First-principles data

formula; space group; theory; calculated DD-RSH-CAM Eg(min. direct) − Eg(fundamental) [eV]
ferroelectric LiTaO₃; R3c, No. 161; DD-RSH-CAM with spin-orbit coupling; 0.02
ZnAl₂GeN₄; I-42m, No. 121; DD-RSH-CAM with spin-orbit coupling; 0.00
LiAlGeSe₄; I-4, No. 82; DD-RSH-CAM with spin-orbit coupling; 0.63
Ba₃Si₄P₆; P2₁/m, No. 11; DD-RSH-CAM with spin-orbit coupling; 0.00